r2SCAN+rVV10 predicts that SiMe2Cl2 adsorbed on Ru(0001), with a full layer of H in fcc hollows (coverage 0.99 per nm², intact) has a net atoms-in-molecules (Bader) charge on the adsorbate of -0.01 e and an adsorbate-induced work-function shift, Δφ of -0.63 eV.